Computed values

Task: estimate the HSE06 (partly with r²SCAN force constants) + T-matrix and Boltzmann transport result for Hᵢ in wurtzite aluminum nitride (P6₃mc) (+1 charge state, 1 × 10²⁰ defects per cm³, at 300 K within the relaxation time approximation, excluding scattering by free carriers) (remark: the same calculation in r2SCAN missed its lab check on dopants that give free carriers; the defect's scattering is probably a little low; rough, as an atom is too loosely held to be harmonic).
Answer: cut-off frequency below which phonon modes account for 50% of the lattice heat conduction 5.7 THz and phonon mean free path at 50% cumulative thermal conductivity 110 nm

Q: What does r²SCAN+rVV10 give for a single Ru adatom on bare C54-TiSi2(001) (remark: this method missed its lab check on barriers; the adatom is metastable, as it's lower once it enters or rearranges the surface; it may sink or react before it hops; probably depends on the cell's size; the thin slab distorts; the surface is metastable, as it has a lower form)?
A: The activation energy for adatom hopping along the easiest direction is 0.499 eV and the hopping diffusion barrier along the second easiest direction is 0.536 eV.

Q: What does ωB97M-V//ωB97X-D3(BJ) give for the gas-phase ion-pair dissociation e⁻ + SnH(NH₂)₂ → Sn(NH₂)₂⁺ + H⁻ + e⁻ (remark: not checked against measurements)?
A: The minimum energy thermochemically required for the reaction at 0 K is 8.78 eV.

Q: What does HSE06 on r²SCAN+rVV10 geometries give for tetragonal (P42/nmc) ZrO2 with Y on 12.5% of the cation sites and compensating vacancies on 3.12% of the O sites, with the dopants clustered on neighbouring sites (relaxed lattice, Zr₂₈Y₄O₆₂ simulation cell) (remark: the same calculation in r2SCAN+rVV10 missed its lab check; the polar phase is strongly distorted)?
A: The E − E_Pca2_1 is -22.8 meV per formula unit.

Task: estimate the ωB97X-D3(BJ) result for gaseous Cr(CO)5 (name: pentacarbonylchromium).
Answer: distance from the Cr centre to the nearest ligand C atom 1.840 Å, maximum centre-to-ligand Cr–C distance 1.914 Å, C-Cr-C bond angle (min.) 90 deg and largest carbon–chromium–carbon bond angle 180 deg

Q: What does transition-state theory on rev-vdW-DF2//r²SCAN+rVV10 give for the reaction [C5H7O2]* + Hf(OtBu)4 → OtBu* + [C5H7O2]Hf(OtBu)3 (Hf(OtBu)4 = tetrakis(tert-butoxo)hafnium) at a full inhibitor layer of acetylacetone (enol) (bound by Hacac + NH2* → C5H7O2* + NH3; 3.4 per nm²), less one molecule per cell, on amorphous Si3N4 with 4.3 NH2 and 4.3 NH per nm² (1.16 nm² cell, gas at 10 Pa) (remark: not checked against measurements; crowded by its periodic images; from a constrained structure, not a true saddle; its edge-sharing tetrahedra may be unusually reactive; one patch of a glass that a learned potential made; the final products' energy is unknown; the slab has a lower form; with estimated vibrations)?
A: The lg(r_net / s⁻¹) per site, competing pathways excluded, T = 150 °C is -52.3, the lg(r_net / s⁻¹) per site, competing pathways excluded, T = 250 °C is -43.6 and the lg(r_net / s⁻¹) per site, competing pathways excluded, T = 350 °C is -37.7.

Q: What does rev-vdW-DF2 give for the reaction HCl* → Cl* + H* on Al-terminated θ-CuAl2(001) precovered with 5.5 Cl per nm² (1.46 nm² cell) (remark: this method missed its lab check on clean surfaces' barriers; an adsorbed state may be short-lived)?
A: The E_a from the adsorbed reactant is 0.36 eV.

Q: What does r²SCAN-D4/SMD//B3LYP-D4 give for the aqueous cleavage of the Si-H bond of Si(BH3⁻)(SiH3)(OH)-H (a cluster model of silicon with boron) by water (3 further explicit waters, in pure water, direct path with no adduct) (remark: this method missed its lab check)?
A: The ΔG‡ at 25 °C (maximum rise in G from the reactants or any prior minimum) is 126.0 kJ/mol and the log10 of the Eyring rate constant per bond (s⁻¹) in pure water at 25 °C is -9.3.

Q: What does r²SCAN + spin-orbit coupling give for B20 cobalt monosilicide (remark: not checked against measurements)?
A: The ρ₀ × λ, isotropic constant electron mean free path is 115 ×10⁻¹⁶ Ω m².

Task: estimate the r²SCAN with HSE06 band edges result for Cr on Ga's site in GaAl7N8 (Cm) (an ordered alloy) (remark: less sure for a partly filled d or f shell; a charge may not be stable; an unsure finite-size correction; the host's gap may be too narrow; this method missed its lab check).
Answer: transition level ε(3+/2+) measured from the VBM 0.11 eV and transition level ε(3+/2+) measured down from the CBM 5.12 eV

Task: estimate the DFT-HSE06 result for free-standing monolayer PdSe2 (pentagonal) (remark: such values missed their lab check).
Answer: E_V relative to E_vac -5.97 eV

Task: estimate the r²SCAN on r²SCAN+rVV10 geometries result for an O atom (bonded to H and C; donating an H bond to F) of intact adsorbed HCOOH on HfO₂(1̄11) (monoclinic, fluorinated, F coverage 18.3 nm⁻²) (adsorbed at an areal density of 0.76/nm²) (remark: the surface is metastable, as it has a lower form; a bond of the surface opens).
Answer: ground-state Bader charge of O -1.22 e, net Bader charge of the core-ionized oxygen atom, core-hole charge included -0.71 e and change in adsorbate Bader electron population from the ground state to the core-hole state (overestimates electron transfer) 0.14

Q: What does CCSD(T)//ωB97X-D3(BJ) give for gaseous Mo(CO)(NH3) (name: ammine(carbonyl)molybdenum) (remark: not checked against measurements)?
A: The vertical IP is 5.68 eV, the adiabatic IP is 5.37 eV, the vertical electron affinity is 0.61 eV, the adiabatic EA is 0.67 eV and the negative-ion vertical detachment energy is 0.65 eV.

Q: What does DFT-r2SCAN give for brittle cleavage parallel to the (111) crystallographic plane of TiN (titanium nitride) (Fm3̄m) (remark: this method missed its lab check; r2SCAN probably overstates the clean faces' magnetism; leaves out plastic flow and lattice trapping)?
A: The K_Ic (Griffith) is 1.72 MPa m^0.5.

Task: estimate the r²SCAN+rVV10 result for Lu in place of Al at the 180° domain wall on (10-10) in wurtzite AlN (the zigzag inversion boundary IDB*, charge 0, one defect per 93 Å² of wall) (remark: not checked against measurements).
Answer: domain-wall binding energy of the defect (positive = bound) 0.027 eV and absolute energy difference between the two domains 0.000 eV

Q: What does r²SCAN+rVV10 give for a surface O atom (bonded to H and Si, and to Al of the adsorbate; 0.1 Å below the adsorbate-free surface's top heavy atom) beside the adsorbed product of the step O-AlMe(OiPr)* + H → O-Al(OiPr)(CH2)* + H2 (earlier: AlMe2(OiPr) monomer binds at O-H and loses Me as CH4) on (101) surface of α-cristobalite SiO₂ with a single-silanol density of 4.9 nm⁻² (adsorbed at an areal density of 0.61/nm²) (remark: the product may have lower forms)?
A: The bond length d(O-H) is 0.97 Å, the bond length d(O-Si) is 1.69 Å and the distance from surface O to the bonded Al atom of the adsorbate is 1.98 Å.

Q: What does r²SCAN+rVV10 give for InP(110) slab, initially bare, with Cl surface coverage of 12.2 atoms per square nanometre (1.47 nm² supercell) (remark: a rebuilt layer, which a real surface needn't reach)?
A: The mean Bader charge before the modification, lifted surface P bonded to 1 Cl of the added atoms is -0.82 e and the average Bader charge after modification on lifted surface P bonded to 1 added Cl is 0.59 e.

Q: What does LAK on r²SCAN geometries give for an O atom (bonded to 1 In, 2 Ga and 1 Zn; 3.85 Å from the defect) at an O vacancy holding one H (charge +1; as H on metal; the missing O was bonded to 1 In, 1 Ga and 2 Zn; nearest metals Zn at 2.1 Å, Ga at 2.1 Å, In at 2.1 Å, Zn at 2.3 Å and Zn at 3.3 Å) in amorphous InGaZnO₄ (remark: such values missed their lab check; a learned potential made the glass)?
A: The ¹⁷O quadrupolar coupling constant C_Q is -1.70 MHz.

Task: estimate the DFT-HSE06 result for interstitial C near the SiO₂/4H-SiC interfaces on both polar faces (2.4 Å into the 4H-SiC from interface 2, the C face, (000-1), of 4H-SiC against SiO2, bonded to 2 C at charge +2, bonded to 2 C + 2 Si at charge -2) (remark: one site in one model; this method missed its lab check).
Answer: isotropic C1̄3 hyperfine parameter of the atom with the largest spin population, charge +1 148.0 MHz

Q: What does LC-ωPBE-D3(BJ)/SMD//B3LYP-D4 give for the Ge-O bond-breaking step in wet etching of GeO₂ (modeled by the GeCl₂(OH)-OGeH₃ cluster) by liquid water (associative mechanism, in pure water, 3 extra water molecules treated explicitly) (remark: this method missed its lab check; the change with temperature is unreliable)?
A: The log10 of the Eyring rate constant per bond (s⁻¹) in pure water at 80 °C is 6.6 and the log10 of the Eyring rate constant per bond (s⁻¹) in pure water at 160 °C is 6.3.

Q: What does harmonic transition-state theory on optB88-vdW//rev-vdW-DF2 give for the reaction CNH* → CN* + H* on Si-terminated TaSi2(10-12) (remark: the same calculation in rev-vdW-DF2 missed its lab check on barriers; the surface itself rearranges; the barrier may be far too high, as the path may not begin at the reactant's lowest pose)?
A: The log10(k_f/s⁻¹) at 200 °C is 1.7, the log10(k_f/s⁻¹) at 300 °C is 3.9, the log10(k_f/s⁻¹) at 400 °C is 5.5 and the log10(k_rev/s⁻¹) at 300 °C, per site at unit coverages is 4.0.

Q: What does rev-vdW-DF2//r²SCAN+rVV10 give for the reaction SiH2I2 → SiHI2* + H* at a full inhibitor layer of aniline (bound by aniline → C6H6N* + ½ H2; 5.4 per nm²), less one molecule per cell, on clean Cu(111) surface (surface cell area 1.48 nm²) (remark: not checked against measurements; the top may be a constrained point on the way into the layer)?
A: The ΔE_TS (vs. separated reactants) is 0.30 eV and the E_TS(inhibited) − E_TS(uninhibited), each at its best site is 1.07 eV.

Task: estimate the ωB97X-D3(BJ) result for gaseous TeS2⁺ (doublet, rearranged, cation of: tellurium disulfide).
Answer: Te-S distance (min.) 2.305 Å and S–Te–S angle 55 deg

Task: estimate the HISS + transition-state theory with r²SCAN prefactors result for O vacancy in amorphous In–Zn–O with a cation ratio In:Zn of 1:1 (S4 (162-atom structural model)) (remark: a learned potential made the glass; not checked against measurements; the highest saddle's energy is only estimated).
Answer: log10(D [cm²/s]) (q = +2, T = 100 °C) -23.4, log10(D [cm²/s]) (q = +2, T = 200 °C) -18.7, log10(D [cm²/s]) (q = +2, T = 300 °C) -15.6 and log10(D [cm²/s]) (q = +2, T = 400 °C) -13.5

Q: What does harmonic transition-state theory on optB88-vdW//rev-vdW-DF2 give for the reaction Ru(Me-amd)2* → Ru(Me-amd)* + Me-amd* on Ru(10-15) (Me-amd: N,N'-dimethylacetamidinate) (remark: the same calculation in rev-vdW-DF2 missed its lab check on barriers; the barrier may be too low, as DFT didn't follow the whole path; the barrier may be far too high, as the path may not begin at the reactant's lowest pose)?
A: The log10(k_f/s⁻¹) at 200 °C is 11.1, the log10(k_f/s⁻¹) at 300 °C is 11.4, the log10(k_f/s⁻¹) at 400 °C is 11.7 and the log10(k_rev/s⁻¹) at 300 °C, per site at unit coverages is 6.5.

Task: estimate the DD-PBE0 result for an O vacancy in amorphous In-Ga-Zn oxide (In:Ga:Zn = 3:1:1) (168-atom sample no. 6, Fermi level at the conduction band minimum, against ½O2) (remark: a learned potential made the glass; not checked against measurements).
Answer: E_form,min + E_mig (long-range), charge +2 4.05 eV

Q: What does RPBE//rev-vdW-DF2 give for cleavage of hydrogen from surface-bound SiH₂CH₃, with SiHCH₃ and H both staying adsorbed, on CoSi₂(111) terminated by silicon?
A: The E_a from the adsorbed reactant is 0.14 eV.

Q: What does DFT-r2SCAN give for an As dangling bond (backed by two Ga and one Al) near the interface of Al2O3 on As-terminated GaAs(001) (1.0 Å into the GaAs from interface 2, the lower As-terminated (001) face of GaAs against Al2O3, total charge 0, reaction: among the atoms of As• + HF, a step that breaks As-H and Al-F and forms As-H and Al-F) (remark: one path at one site in one model; an end point may not be fully relaxed; not checked against measurements)?
A: The energy of the initial state relative to the neutral passivated site alone and a free H atom is -3.10 eV and the energy of the final state relative to the neutral passivated site alone and a free H atom is -1.97 eV.

Task: estimate the PBEsol ΔSCF on r²SCAN geometries result for an added O atom (bonded to 6 Ti at 2.17 to 2.22 Å; 4.2 Å into the electrode from the electrode's outer plane) at O on N's site (4.2 Å into the electrode from the electrode's outer plane) in a stack of TiN(001)/m-HfO₂(010)/TiN(001) stack with 3.7 extra O atoms per nm² (remark: atoms' shifts narrowly missed their lab check; one small model of the interface).
Answer: O 1s core-level binding energy referenced to E_F and calibrated against one experimental peak 531.41 eV

Task: estimate the DFT-r2SCAN result for the Sn_Zn–In_Zn center in wurtzite zinc oxide (P6₃mc) (q = +1) (remark: such values missed their lab check).
Answer: initial-state O 1s core-level binding energy shift relative to the pristine crystal for an atom 3.7 Å from the defect center 0.47 eV

Q: What does r²SCAN+rVV10 give for AlEt3 adsorbed on bare Cu2O(111) (molecular adsorption, coverage 0.81 nm⁻²) (remark: distant slab atoms move, so it may depend on the cell's size; the surface is metastable, as it has a lower form; at best metastable, as a reacted form is lower in r2SCAN+rVV10)?
A: The net charge of the adsorbed species by Bader partitioning is 0.36 e and the adsorption-induced change in vacuum level, ΔE_vac is -0.65 eV.

Q: What does r²SCAN with a full core hole give for an O atom (neighbours Zn at 1.95 Å (which has 4 O), Zn at 2.01 Å (4 O), In at 2.04 Å (4 O), Zn at 2.34 Å (5 O); 3.06 Å from the defect) at an O vacancy (charge 0; the missing O was bonded to 3 In and 1 Zn; nearest metals Zn at 1.7 Å, In at 2.1 Å, In at 2.1 Å, In at 2.6 Å and In at 3.5 Å) in amorphous oxide with a metal composition of In:Ga:Zn = 2:1:1 (broadening of 1 eV, energy axis shifted so the ZnO peak matches experiment) (remark: not checked against measurements; a learned potential made the glass)?
A: The O K-edge absorption cross section at the 1st of 3 peaks is 1.12 Mb, the oxygen K-edge photoabsorption cross section at peak 2 of 3 is 0.69 Mb and the O K-edge absorption cross section at the 3rd of 3 peaks is 0.59 Mb.